Calculated properties

## third transition state in the aqueous cleavage of the Si-O bond of SiF3-OHf(OH)3 (a cluster model of a silicate of Hf) by F⁻, 3 further explicit waters, etchant at 1 mol/L, associative path; at this point: Si-O forms and H transfer
B3LYP-D4/C-PCM results
length of the Si–O bond to the leaving group: 1.706 angstrom
unsigned wavenumber of the imaginary mode: 86 cm^-1
silicon–oxygen separation along the forming bond: 2.961 angstrom
angle θ between the incipient bond and the bond to the leaving group (LG): 73 degrees

## zinc-blende ZnS in F-43m, Al on Zn's site next to a vacancy of S, charge -1, atom: Al with 3 S at 2.32 to 2.43 Å and 1 Zn at 2.49 Å, part of the defect
r2SCAN ΔSCF results
remark: such values missed their lab check, which had only other elements
Al 2p BE shift referenced to the aluminum-on-zinc defect with charge +1: -1.81 eV
Al 2p BE shift due to initial-state effects, relative to the Al-on-Zn defect at q = +1: -1.47 eV
core-hole screening contribution to the Al 2p binding-energy shift with respect to substitutional Al_Zn with charge +1: -0.34 eV

## Sr-site co-doped Ruddlesden-Popper Sr5Ti4O13 (2 La + 2 Na per 2-formula-unit cell), lowest arrangement found, stress-free, space group Cc, the ideal Ruddlesden-Popper cell's axes a ≤ b
GGA-PBEsol results
remark: not checked against measurements; its symmetry isn't settled
a-axis lattice constant: 3.862 angstrom
lattice parameter b: 3.862 angstrom
lattice constant c: 35.932 angstrom
V/Z: 267.90 Å3
mean metal–anion–metal bridging angle between octahedra: 166.8 degrees
largest departure of a unit-cell angle from 90°: 0.1 degrees

## bare amorphous HfO2, C atom (in C2H3O2; bonded to 3 H and C) of reacted acetic acid (split into C2H3O2 (on Hf) and H (on O)), coverage 0.84 per nm²
r2SCAN ΔSCF on r2SCAN+rVV10 geometries results
remark: not checked against measurements; one small patch, and a learned potential made the glass; other products may be lower
C 1s XPS chemical shift referenced to the C atom bonded to C and 3 H in the free AcOH molecule: -1.03 eV
initial-state C 1s CLS vs. C with 3 H and one C as nearest neighbors in AcOH vapor: 0.06 eV
final-state contribution to the C 1s core-level shift relative to C bonded to 3 H and C in gas-phase AcOH: -1.09 eV